{"formula": "Zn2SnSiAs4", "sg": "I-4", "case": "XPS Si 2p3/2 signal", "xc": "HSE06", "binding energy relative to the valence band maximum [eV]": 99.93}